Computed values

## orthorhombic PbHg₄S₂Se₃ in Imm2
HSE06 hybrid DFT results
calculated band gap: 0.66 eV

## 15R-ZnS in R3m
TPSS results
electron effective mass: 0.18 electron masses
lab value: ZnS (phase not stated): electron mass 0.28 m_e (300 K)